DFT results

We ran hybrid DFT (HSE06) on Ba4Bi2O (I4mm) and found that its computed smallest direct gap is 1.07 eV and its computed Eg^SOC is 0.49 eV.
When SrTi2Nb2O6 (P4/mmm) is calculated with r2SCAN+U, the V/N is 12.2 Å^3/atom.
When BaLa5Se8 (I-4) is calculated with r2SCAN+rVV10, the formation energy is -2.35 eV/atom.
When Ge3Si (P-4m2) is calculated with hybrid DFT (HSE06), the computed smallest direct gap is 1.17 eV.
When Li5BrCl4 (R-3m) is calculated with hybrid DFT (HSE06), the computed band-gap energy is 6.40 eV.
We ran DFT-PBEsol on tetragonal WB and found that its ρ is 15.76 g cm⁻³, its E_compound − E_competing phases is -81 meV atom⁻¹ and its Fermi-level density of states is 0.30 per eV per atom. As measured, it has a density of 15730 kg/m³ (tetragonal).
We ran r2SCAN+U, at the ground state's structure on CaAl2Se2S2 (Cccm) and found that its estimated energy separation from the Ce³⁺ 5d state to the conduction band minimum is 1.59 eV.
We ran the RPA on the rivals' mixture (on r2SCAN's orbitals) on Pb2HfZrO6 (Cm) and found that its energy above the mixture of competing phases (RPA) is 11 meV atom⁻¹.
We ran DFT (r2SCAN) on MnPt2Cu5 (Pbam) and found that its modulus of rigidity is 70 GPa and its Young modulus is 186 GPa.
When the (0001) BiScTeO6 surface (P-31c) (against: Si) is calculated with r2SCAN+rVV10, the depth of the valence band maximum below the vacuum level in semilocal DFT is 5.54 eV and the χ (semilocal DFT) is 2.91 eV.
We ran DFT (r2SCAN) on Mg2Ir5AlB2 (P4/mbm) and found that its net spin moment is 0.00 μB per atom.
We ran hybrid DFT (HSE06) on La3ScO6 (Ia-3) and found that its V/N is 16.5 Å^3/atom.